{"compound": "oxygen on Pd(111) at -1.5% strain", "method": "the mean of r²SCAN and BEEF-vdW", "E_ads(O) at 1/4 ML [eV]": -1.30, "work function at 1/4 ML relative to the clean surface [eV]": 0.54, "energy of surface–subsurface layer interchange in the presence of chemisorbed O [eV atom⁻¹]": 0.00}
{"compound": "substitutional indium dopant at the a-Ti₀.₅₀(Si,Ge)0.50-on-Si₀.₅Ge₀.₅ contact (wide sample 1, atomic layer 3, Si site 1, neighbouring atoms: 2 Ge and 2 Si)", "method": "PET-MAD (a learned potential, unrelaxed)", "segregation energy E_seg from the bulk [eV]": 0.0509}
{"compound": "the insertion of Al(SiH3) into H3Si-SiH3", "method": "CCSD(T) (PySCF, jul-cc-pV(D+d)Z)", "ΔE‡ for insertion [kJ/mol]": 62.58, "attacker singlet/triplet gap [kJ/mol]": 137.40}
{"compound": "the insertion of AlCl into H3Si-SnH3", "method": "HSE06 (Psi4)", "ΔE‡ for insertion [kJ/mol]": 69.57, "ΔEr [kJ/mol]": -83.37, "attacker singlet/triplet gap [kJ/mol]": 269.79}